Calculated properties

Q: What does r2SCAN give for an O atom (bonded to 2 In and 1 Ga at 1.86 to 2.17 Å) in amorphous In-Ga-Zn oxide (In:Ga:Zn = 1:2:1) (defect-free, quenched sample 3) (remark: such values missed their lab check; a learned potential made the glass)?
A: The nuclear quadrupole coupling constant C_Q of ¹⁷O is 3.75 MHz and the EFG tensor asymmetry is 0.47.

Q: What does DD-PBE0 on HSE06 geometries give for Mg on Zn's site next to interstitial F in InGaZnO4 [P2/m] (Ga and Zn ordered in rows, charge 0, spin 1/2, about C1 symmetry) (remark: a lower, rearranged state exists)?
A: The net spin magnetization summed over all F sites is 0.03 electrons, the net spin magnetization summed over all Ga sites is -0.01 electrons, the net spin magnetization summed over all In sites is 0.00 electrons, the net spin magnetization summed over all Mg sites is 0.00 electrons, the net spin magnetization summed over all O sites is 0.98 electrons and the net spin magnetization summed over all Zn sites is 0.00 electrons.

Task: estimate the ωB97M-V//PBE0-D3(BJ) result for the gas-phase reaction Al(NCO)3 → Al(NCO)2 + NCO (remark: not checked against measurements).
Answer: bond dissociation enthalpy, ΔH_298 522.0 kJ mol⁻¹, ΔG$_{r}$ at 298 K and 1 bar 471 kJ mol⁻¹, ΔG$_{r}$ at 500 K and 1 bar 435 kJ mol⁻¹ and ΔG$_{r}$ at 700 K and 1 bar 399 kJ mol⁻¹

Task: estimate the r2SCAN+rVV10 result for a surface C atom (bonded to 3 H, and to N of the adsorbate; 1.6 Å below the adsorbate-free surface's top heavy atom) beside reacted NF3 (split into CH3F2N (with CH3 from the slab, with no bond to the surface) and F (on Si)) on SiO$_{2}$(101) (α-cristobalite, OSiMe3: 2.4 nm⁻², OH: 2.4 nm⁻²) (coverage 0.61 per nm²) (remark: one of several forms of this termination; other products may be lower).
Answer: C-H bond distance 1.09 Å and C–N bond length to the adsorbate 1.45 Å

Task: estimate the harmonic transition-state theory on optB88-vdW//rev-vdW-DF2 result for the CH$_{3}$CH$_{2}$C(O)CHCHCHCH + O → CH$_{3}$CH$_{2}$C(O)CHCHCHC + OH reaction with all species adsorbed on Ru(0001) (remark: the same calculation in rev-vdW-DF2 missed its lab check on barriers).
Answer: log10 of the forward rate coefficient in s⁻¹ per surface site at 200 °C, for unit coverages of the reactants -2.1, log10 of the forward rate coefficient in s⁻¹ per surface site at 300 °C, for unit coverages of the reactants 0.6, log10 of the forward rate coefficient in s⁻¹ per surface site at 400 °C, for unit coverages of the reactants 2.5 and log10 of the reverse rate constant in s⁻¹ at 300 °C, per site at unit coverages 3.9

Q: What does HSE06 give for Ca on In's site in bixbyite In2O3 [Ia-3] (charge 0, spin 1/2, on the In site with 6 O at a mean 2.18 Å, about C1 symmetry, nucleus: In with 6 O at 2.13 to 2.29 Å, 4.83 Å from the atom with the most spin) (remark: a lower, rearranged state exists)?
A: The quadrupolar coupling constant C$_{Q}$ of ¹¹⁵In is -98.0 MHz, the asymmetry parameter of the electric-field-gradient (EFG) tensor is 0.88, the atomic spin population (Voronoi partitioning) is 0.000 electrons, the site-projected net spin of s character (PAW sphere) is -0.002 electrons, the integrated p spin density inside the atomic PAW sphere is -0.001 electrons and the d-projected spin magnetization within the atom's PAW sphere is 0.002 electrons.

Q: What does ωB97M-V/C-PCM//B3LYP-D4 give for the aqueous cleavage of the Si-N bond of Si(OH)2-NH in the ring Si(OH)2NH(SiH2NH)3 (a cluster model of silicon nitride) by HF (3 further explicit waters, etchant at 1 mol/L, associative path) (remark: this method missed its lab check)?
A: The G$_{rel}$ of the reactant complex (RC) at 25 °C, with the infinitely separated reactants set to zero is 30.2 kJ mol⁻¹, the Gibbs free energy of the first transition state (Si-F bond formation) relative to the separated reactants at 25 °C is 52.2 kJ mol⁻¹, the ΔG for forming the first intermediate, an adduct, from the separate reactants at 25 °C is 4.9 kJ mol⁻¹, the Gibbs free energy of the second intermediate (adduct) relative to the separated reactants at 25 °C is 5.5 kJ mol⁻¹, the Gibbs energy at 25 °C of the second transition state, where the silicon–nitrogen bond breaks, referenced to infinitely separated reactants is 11.5 kJ mol⁻¹ and the G(product complex) − G(separated reactants) at 25 °C is -30.3 kJ mol⁻¹.

Q: What does harmonic transition-state theory on rev-vdW-DF2 give for the reaction CH3C(CH2)CH3* + O* → CH3C(CH2)CH2* + OH* on Mo(321) (remark: this method missed its lab check on barriers)?
A: The log10 of the forward rate coefficient in s⁻¹ per surface site at 200 °C, for unit coverages of the reactants is 2.0, the log10 of the forward rate coefficient in s⁻¹ per surface site at 300 °C, for unit coverages of the reactants is 3.8, the log10 of the forward rate coefficient in s⁻¹ per surface site at 400 °C, for unit coverages of the reactants is 5.1 and the log10 of the reverse rate constant in s⁻¹ at 300 °C, per site at unit coverages is 2.6.

Task: estimate the LAK on r2SCAN geometries result for an O atom (bonded to 1 In, 1 Ga and 1 Zn; 3.11 Å from the defect) at an O vacancy (charge +2; the missing O was bonded to 1 In, 1 Ga and 2 Zn; nearest metals Zn at 2.0 Å, Ga at 2.1 Å, In at 2.3 Å, Zn at 2.8 Å and Zn at 3.0 Å) in amorphous oxide with a metal composition of In:Ga:Zn = 5:1:6 (remark: such values missed their lab check; a learned potential made the glass).
Answer: nuclear quadrupole coupling constant C_Q of ¹⁷O 4.94 MHz

Task: estimate the DD-PBE0 result for O_i in a-In-Zn-O (In:Zn = 1:3) (at a site where it rests at charge 0 as a peroxide ion, with O bonded to Zn at 1.98 Å, In at 2.13 Å, and O bonded to Zn at 1.95 Å, Zn at 2.16 Å, Zn at 2.19 Å, Fermi level at the conduction band minimum, against ½O2) (remark: a learned potential made the glass; not checked against measurements, and a related check on crystals missed; a single hole may be bound too weakly; one site in one model).
Answer: energy required to form the defect in charge state -1 -0.01 eV

Q: What does a mean-field microkinetic model on r2SCAN+rVV10//rev-vdW-DF2 (worse than guessing on published processes) give for Ni$_{2}$Si growth by thermal ALD from alternating pulses of Ni(PF$_{3}$)$_{4}$ (first) and SiH$_{3}$N(CH$_{3}$)$_{2}$ (second) on a δ-Ni$_{2}$Si(100) substrate with Ni termination (cell axes b < a < c) (doses: 10 Pa for 2 s then 100 Pa for 10 s, with 5 s purges) (remark: this model missed its lab check; growth from the precursor alone may be false; saturation is unsure, as dense layers rebuild the surface; no growth of Ni2Si, with solid C favoured; that may be false, as this functional puts deposition too far uphill)?
A: The net Ni growth per cycle at 100 °C is 0.11 atoms/nm² and the net Si growth per cycle at 100 °C is 0.21 atoms/nm².

Q: What does PBEsol (partly with r2SCAN force constants) + T-matrix and Boltzmann transport give for Zr on C's site in 3C-SiC [F-43m] (charge +2, Zr relaxed off the site, like an interstitial beside a vacancy, no free-carrier scattering) (remark: the same calculation in r2SCAN missed its lab check on dopants that give free carriers; the defect's scattering is probably a little low; may not be converged in the phonon mesh; from a small supercell, whose images affect the defect strongly)?
A: The phononic thermal conductivity at 300 K with 1 × 10¹⁷ defects per cubic centimeter is 477 W/(m·K), the lattice thermal conductivity at 300 K for a defect concentration of 1 × 10¹⁸ cm⁻³ is 440 W/(m·K), the κ$_{ph}$ (T = 300 K, n$_{def}$ = 1 × 10¹⁹ cm⁻³) is 310 W/(m·K) and the lattice thermal conductivity (LTC) with 1 × 10^20 defects/cm^3 at T = 300 K is 141 W/(m·K).